DFT results

- In2O3 (Ia-3) at a substitutional Mo doping level of 1.9×10²¹/cm³ (6.25% of In positions), r2SCAN cell dimensions of the dopant-free crystal, periodic neutral dopants on 6-coordinate sites with O ligands, local point group -3, spin-orbit effects excluded: LAK on r²SCAN geometries (remark: not checked against measurements) calculated band gap of the undoped host 1.915 eV
- bulk Si (Fd-3m) containing Te_Si defects at a site fraction of 0.463% (2.3×10²⁰ cm⁻³), periodic neutral impurities, r2SCAN lattice of the undoped host, spin-orbit coupling neglected: r2SCAN meta-GGA (remark: not checked against measurements) calculated band gap of the undoped host 0.779 eV
- In2O3 in the Ia-3 structure with 3.12% substitution of In by Tl (9.5×10²⁰ cm⁻³), r2SCAN cell dimensions of the dopant-free crystal, periodic neutral dopants on 6-coordinate sites with O ligands, local point group 2, spin-orbit effects excluded: LAK on r²SCAN geometries (remark: not checked against measurements) calculated band gap of the undoped host 1.913 eV
- Ta-doped 2H-WS2 (P63/mmc) with 3.12% of W sites substituted (5.7×10²⁰ cm⁻³), neutral dopants periodically arranged in the layered bulk, cell fixed to the undoped r2SCAN+rVV10 one, spin-orbit interaction omitted: LAK on r²SCAN+rVV10 geometries (remark: not checked against measurements) calculated band gap of the undoped host 1.193 eV
- monoclinic β-Ga2O3 (C2/m) with 8.33% of the Ga atoms replaced by Zr (3.2×10²¹ cm⁻³), charge-neutral periodic doping, site bonded to 6 oxygen atoms, cell fixed to the undoped r2SCAN lattice, no spin-orbit interaction: HSE06 on r²SCAN geometries (remark: not checked against measurements) calculated band gap of the undoped host 4.151 eV
- 3C-SiC (F-43m) with In on 3.7% of the C sites (1.8×10²¹ cm⁻³), periodic array of neutral dopants, at the undoped r2SCAN lattice, no spin-orbit coupling: HSE06 on r²SCAN geometries (remark: not checked against measurements) calculated band gap of the undoped host 2.224 eV, calculated change in the band gap on doping (between the host-like band edges) 0.281 eV
- 3C-SiC (F-43m) with N on 3.12% of the C sites (1.5×10²¹ cm⁻³), periodic array of neutral dopants, at the undoped r2SCAN lattice, no spin-orbit coupling: TASK on r²SCAN geometries (remark: not checked against measurements) calculated band gap of the undoped host 1.990 eV
- SnO2 (P42/mnm) doped on the Sn site at an atomic ratio Nb/(Nb + Sn) = 2.08% (5.7×10²⁰ cm⁻³), periodic neutral impurities, r2SCAN lattice of the undoped host, spin-orbit coupling neglected: TASK on r²SCAN geometries (remark: not checked against measurements) calculated band gap of the undoped host 2.654 eV
- InGaZnO4:Ta (R3m, 25% substitution on the In site, [Ta] = 3.1×10²¹ cm⁻³), Ga and Zn ordered into separate layers, periodic impurities in the neutral charge state, lattice vectors from r2SCAN before doping, SOC off: HSE06 on r²SCAN geometries (remark: not checked against measurements) calculated band gap of the undoped host 2.996 eV
- Ge (Fd-3m) with As on 0.781% of the Ge sites (3.4×10²⁰ cm⁻³), periodic array of neutral dopants, at the undoped r2SCAN lattice, no spin-orbit coupling, conduction band edge taken at L: HSE06 on r²SCAN geometries (remark: not checked against measurements; the band edge that is followed isn't the host's outermost in this method) calculated band gap of the undoped host 0.736 eV
- As-doped 4H-SiC (P6₃mc, 1.3×10²¹ cm⁻³, 2.78% of Si sites substituted), periodically repeated neutral dopants, k site coordinated by 4 C, r2SCAN lattice constants of the pristine host, site symmetry 3m, no SOC: r2SCAN meta-GGA (remark: not checked against measurements) calculated band gap of the undoped host 2.605 eV
- GaAs (space group F-43m) doped with Ge to 1.4×10²¹ cm⁻³ (6.25% substitution of As), periodic neutral impurities, r2SCAN lattice of the undoped host, spin-orbit coupling neglected: r2SCAN meta-GGA (remark: not checked against measurements) calculated band gap of the undoped host 0.925 eV
- Ga-doped 3C-SiC (F-43m) with 3.12% of the Si sites substituted (1.5×10²¹ cm⁻³), periodic neutral impurities, r2SCAN lattice of the undoped host, spin-orbit coupling neglected: r2SCAN meta-GGA (remark: not checked against measurements) calculated band gap of the undoped host 1.720 eV
- Ge-doped 4H-SiC (P6₃mc, 1.0×10²¹ cm⁻³, 2.08% of Si sites substituted), neutral dopant in a periodic supercell, hexagonal site with 4 C neighbors, undoped r2SCAN lattice parameters, 3m site symmetry, without SOC: r2SCAN meta-GGA (remark: not checked against measurements) calculated band gap of the undoped host 2.605 eV
- monoclinic β-Ga2O3 (C2/m) with 8.33% of the Ga atoms replaced by Ce (3.2×10²¹ cm⁻³), charge-neutral periodic doping, site bonded to 6 oxygen atoms, cell fixed to the undoped r2SCAN lattice, no spin-orbit interaction: TASK on r²SCAN geometries (remark: not checked against measurements) calculated band gap of the undoped host 4.060 eV
- In2O3 in the Ia-3 structure with 2.08% substitution of O by Cl (9.5×10²⁰ cm⁻³), periodic neutral impurities, r2SCAN lattice of the undoped host, spin-orbit coupling neglected: r2SCAN meta-GGA (remark: not checked against measurements) calculated band gap of the undoped host 1.647 eV
- substitutionally doped 2H-MoS2 (P63/mmc, Nb on Mo, site fraction 12.5%, N_Nb = 2.3×10²¹ cm⁻³), neutral dopants periodically arranged in the layered bulk, cell fixed to the undoped r2SCAN+rVV10 one, spin-orbit interaction omitted: LAK on r²SCAN+rVV10 geometries (remark: not checked against measurements) calculated band gap of the undoped host 1.080 eV
- F-43m SiGe containing 3.7×10²⁰ cm⁻³ of B_Si defects (1.56% of Si sites), ordered alloy, neutral dopants in a periodic supercell, undoped r2SCAN lattice parameters, without SOC: TASK on r²SCAN geometries (remark: not checked against measurements) calculated band gap of the undoped host 1.105 eV
- InAs (F-43m) with Ga on 6.25% of the In sites (1.1×10²¹ cm⁻³), periodic array of neutral dopants, at the undoped r2SCAN+rVV10 lattice, no spin-orbit coupling: r2SCAN meta-GGA (remark: not checked against measurements) calculated band gap of the undoped host 0.134 eV, calculated gap between the doped cell's filled and empty bands (at the sampled k-points) 0.086 eV
- P-doped 4H-SiC (P6₃mc, 1.0×10²¹ cm⁻³, 2.08% of Si sites substituted), periodically repeated neutral dopants, k site coordinated by 4 C, r2SCAN lattice constants of the pristine host, site symmetry 3m, no SOC: LAK on r²SCAN geometries (remark: not checked against measurements) calculated band gap of the undoped host 3.008 eV
- hexagonal ZnO (P63mc) with H substituting for 2.78% of the O atoms (1.2×10²¹ cm⁻³), regular array of uncharged dopant atoms, r2SCAN-optimized cell of the undoped host, site point group 3m, spin-orbit effects omitted: HSE06 on r²SCAN geometries (remark: not checked against measurements) calculated band gap of the undoped host 2.514 eV
- bulk Ge (Fd-3m) containing Al_Ge defects at a site fraction of 1.85% (8.1×10²⁰ cm⁻³), neutral dopants in a periodic supercell, undoped r2SCAN lattice parameters, without SOC, CBM taken at L: HSE06 on r²SCAN geometries (remark: not checked against measurements; the band edge that is followed isn't the host's outermost in this method) calculated band gap of the undoped host 0.752 eV
- InP (space group F-43m) doped with Sn to 1.2×10²¹ cm⁻³ (6.25% substitution of In), ordered doping with neutral centers, lattice parameters constrained to undoped r2SCAN+rVV10 values, excluding spin-orbit coupling: LAK on r²SCAN geometries (remark: not checked against measurements) calculated band gap of the undoped host 1.598 eV
- In2O3 (Ia-3) at a substitutional Sc doping level of 1.9×10²¹/cm³ (6.25% of In positions), r2SCAN cell dimensions of the dopant-free crystal, periodic neutral dopants on 6-coordinate sites with O ligands, local point group 2, spin-orbit effects excluded: LAK on r²SCAN geometries (remark: not checked against measurements) calculated band gap of the undoped host 1.915 eV
- F-43m GaAs containing 3.4×10²⁰ cm⁻³ of N_As defects (1.56% of As sites), periodic neutral impurities, r2SCAN lattice of the undoped host, spin-orbit coupling neglected: TASK on r²SCAN geometries (remark: not checked against measurements) calculated band gap of the undoped host 1.543 eV, calculated gap between the doped cell's filled and empty bands (at the sampled k-points) 1.024 eV
- Si3Ge (P-4m2) with P on 4.17% of the Si sites (1.5×10²¹ cm⁻³), ordered alloy, periodic array of neutral dopants, site beside 4 Si, at the undoped r2SCAN lattice, site symmetry -42m, no spin-orbit coupling: HSE06 on r²SCAN geometries (remark: not checked against measurements) calculated band gap of the undoped host 0.905 eV
- N-doped 3C-SiC (F-43m) with 3.12% of the Si sites substituted (1.5×10²¹ cm⁻³), regular array of uncharged dopant atoms, r2SCAN-optimized cell of the undoped host, site point group 3m, spin-orbit effects omitted: TASK on r²SCAN geometries (remark: not checked against measurements) calculated band gap of the undoped host 1.990 eV, calculated gap between the doped cell's filled and empty bands (at the sampled k-points) 0.633 eV